Calculated properties

We ran r2SCAN+U on Cs2NpV3F12 (C2/m) and found that its average Bader charge of Cs is 0.94 e, its average Bader charge of Np is 2.37 e, its average Bader charge of V is 1.80 e and its average Bader charge of F is -0.80 e. When U3O6S2 (Amm2) is calculated with r2SCAN+U, the average Bader charge of U is 2.80 e, the average Bader charge of O is -1.11 e and the average Bader charge of S is -0.87 e. When Cm(NO3)(SO4)·3H2O (P21/m) is calculated with r2SCAN+rVV10, the average Bader charge of N is 0.90 e, the average Bader charge of H is 0.64 e, the mean net Bader charge per curium atom is 2.30 e, the average Bader charge of S is 4.08 e and the average Bader charge of O is -1.11 e. When PbCoOsO6 (P312) is calculated with r2SCAN+U, the average Bader charge of Pb is 1.63 e, the average Bader charge of Co is 1.55 e, the average Bader charge of Os is 2.67 e and the average Bader charge of O is -0.98 e. We ran r2SCAN on YPt2In3 (P6/mmm) and found that its average Bader charge of Y is 1.76 e, its average Bader charge of Pt is -1.23 e and its average Bader charge of In is 0.23 e. We ran r2SCAN on Pd4CuIn (C2/m) and found that its average Bader charge of Pd is -0.26 e, its average Bader charge of Cu is 0.22 e and its average Bader charge of In is 0.81 e. We ran r2SCAN on Mg3PdPt2 (P4/mmm) and found that its average Bader charge of Mg is 1.61 e, its average Bader charge of Pd is -1.46 e and its average Bader charge of Pt is -1.68 e. We ran r2SCAN on Ca2FeB10 (Pbam) and found that its average Bader charge of Ca is 1.51 e, its average Bader charge of Fe is 0.47 e and its average Bader charge of B is -0.35 e.